Calculated properties

Ti3NbV2(PO4)6 (R3, rhombohedral) was studied in r2SCAN+U, where its P 3p PDOS per atom integrated over occupied states equals 1.0, its DOS-weighted average of E − E_VBM over occupied P 3p states equals -7.80 eV, its O 2p PDOS per atom integrated over occupied states equals 5.0 and its DOS-weighted average of E − E_VBM over occupied O 2p states equals -5.58 eV. Al2TiO5 (Cmc21, orthorhombic) was studied in r2SCAN, where its Al 3p PDOS per atom integrated over occupied states equals 0.6, its DOS-weighted average of E − E_VBM over occupied Al 3p states equals -3.50 eV, its Ti 3d PDOS per atom integrated over occupied states equals 1.9, its DOS-weighted average of E − E_VBM over occupied Ti 3d states equals -3.01 eV, its O 2p PDOS per atom integrated over occupied states equals 5.1 and its DOS-weighted average of E − E_VBM over occupied O 2p states equals -2.27 eV. MnCoAs2 (Pmc21, orthorhombic) was studied in r2SCAN, where its As 4p PDOS per atom integrated over occupied states equals 3.7 and its E_F-referenced center of mass of the occupied As 4p partial DOS equals -4.25 eV. Within r2SCAN+rVV10, La3AuSiSe7 (P63, hexagonal) is found to have a Se 4p PDOS per atom integrated over occupied states of 4.6 and a DOS-weighted average of E − E_VBM over occupied Se 4p states of -2.31 eV. Eu3Sb5O12 (I-43m) was studied in r2SCAN, where its Sb 5p PDOS per atom integrated over occupied states equals 1.6, its DOS-weighted average of E − E_VBM over occupied Sb 5p states equals -3.39 eV, its O 2p PDOS per atom integrated over occupied states equals 4.9 and its DOS-weighted average of E − E_VBM over occupied O 2p states equals -2.89 eV. Within r2SCAN, β-Nb2N (P-31m, trigonal) is found to have a Nb 4d PDOS per atom integrated over occupied states of 3.9, an E_F-referenced center of mass of the occupied Nb 4d partial DOS of -2.94 eV, a N 2p PDOS per atom integrated over occupied states of 4.0 and an E_F-referenced center of mass of the occupied N 2p partial DOS of -6.24 eV. Within r2SCAN, Nb2Ru3Ga (P4/mmm) is found to have a Nb 4d PDOS per atom integrated over occupied states of 4.0, an E_F-referenced center of mass of the occupied Nb 4d partial DOS of -3.59 eV, a Ru 4d PDOS per atom integrated over occupied states of 7.3, an E_F-referenced center of mass of the occupied Ru 4d partial DOS of -3.31 eV, a Ga 4s PDOS per atom integrated over occupied states of 1.0 and an E_F-referenced center of mass of the occupied Ga 4s partial DOS of -7.94 eV. La4Pd12Ge (Im-3m, cubic) was studied in r2SCAN, where its La 5d PDOS per atom integrated over occupied states equals 2.0, its E_F-referenced center of mass of the occupied La 5d partial DOS equals -3.36 eV, its La 4f PDOS per atom integrated over occupied states equals 0.2, its E_F-referenced center of mass of the occupied La 4f partial DOS equals -2.88 eV, its Pd 4d PDOS per atom integrated over occupied states equals 9.3 and its E_F-referenced center of mass of the occupied Pd 4d partial DOS equals -3.29 eV. KNi3(PO4)(P2O7) (P21/c) was studied in r2SCAN+U, where its K 3p PDOS per atom integrated over occupied states equals 6.0, its DOS-weighted average of E − E_VBM over occupied K 3p states equals -11.05 eV, its Ni 3d PDOS per atom integrated over occupied states equals 8.2, its DOS-weighted average of E − E_VBM over occupied Ni 3d states equals -2.45 eV, its P 3p PDOS per atom integrated over occupied states equals 1.1 and its DOS-weighted average of E − E_VBM over occupied P 3p states equals -5.54 eV. Within r2SCAN+rVV10, Ba2Pd4AuBi3 (P-4m2) is found to have a Ba 5p PDOS per atom integrated over occupied states of 6.0, an E_F-referenced center of mass of the occupied Ba 5p partial DOS of -13.55 eV, a Pd 4d PDOS per atom integrated over occupied states of 9.4, an E_F-referenced center of mass of the occupied Pd 4d partial DOS of -2.83 eV, an Au 5d PDOS per atom integrated over occupied states of 9.8 and an E_F-referenced center of mass of the occupied Au 5d partial DOS of -4.03 eV. Within r2SCAN, La2Cu4InSn3 (P-4m2) is found to have a La 5d PDOS per atom integrated over occupied states of 2.2, an E_F-referenced center of mass of the occupied La 5d partial DOS of -2.18 eV, a La 4f PDOS per atom integrated over occupied states of 0.2, an E_F-referenced center of mass of the occupied La 4f partial DOS of -1.61 eV, a Cu 3d PDOS per atom integrated over occupied states of 9.7 and an E_F-referenced center of mass of the occupied Cu 3d partial DOS of -3.24 eV. Within r2SCAN+U, RbAg2FeV2O8 (P-3, trigonal) is found to have a V 3d PDOS per atom integrated over occupied states of 3.0, a DOS-weighted average of E − E_VBM over occupied V 3d states of -3.58 eV, an O 2p PDOS per atom integrated over occupied states of 4.9 and a DOS-weighted average of E − E_VBM over occupied O 2p states of -2.79 eV. Within r2SCAN+rVV10, ZrTe5 (Cmcm, orthorhombic) is found to have a Zr 4d PDOS per atom integrated over occupied states of 3.0, an E_F-referenced center of mass of the occupied Zr 4d partial DOS of -3.02 eV, a Te 5s PDOS per atom integrated over occupied states of 1.9, an E_F-referenced center of mass of the occupied Te 5s partial DOS of -11.70 eV, a Te 5p PDOS per atom integrated over occupied states of 4.1 and an E_F-referenced center of mass of the occupied Te 5p partial DOS of -3.35 eV. Within r2SCAN+rVV10, C9H3BrOS2 (P-1, triclinic) is found to have a C 2p PDOS per atom integrated over occupied states of 2.7, a DOS-weighted average of E − E_VBM over occupied C 2p states of -5.04 eV, a H 1s PDOS per atom integrated over occupied states of 0.7, a DOS-weighted average of E − E_VBM over occupied H 1s states of -6.88 eV, an O 2p PDOS per atom integrated over occupied states of 4.6 and a DOS-weighted average of E − E_VBM over occupied O 2p states of -3.73 eV. Ba3SnP4 (Pnma, orthorhombic) was studied in r2SCAN+rVV10, where its Ba 5p PDOS per atom integrated over occupied states equals 6.0, its DOS-weighted average of E − E_VBM over occupied Ba 5p states equals -13.09 eV, its Sn 5s PDOS per atom integrated over occupied states equals 1.3, its DOS-weighted average of E − E_VBM over occupied Sn 5s states equals -7.99 eV, its Sn 5p PDOS per atom integrated over occupied states equals 2.4 and its P 3p PDOS per atom integrated over occupied states equals 4.3. Within r2SCAN, K2Sb4O7 (C2/c, monoclinic) is found to have a K 3p PDOS per atom integrated over occupied states of 6.0, a DOS-weighted average of E − E_VBM over occupied K 3p states of -12.43 eV, a Sb 5s PDOS per atom integrated over occupied states of 1.5, a DOS-weighted average of E − E_VBM over occupied Sb 5s states of -6.41 eV, a Sb 5p PDOS per atom integrated over occupied states of 1.6 and a DOS-weighted average of E − E_VBM over occupied Sb 5p states of -3.47 eV.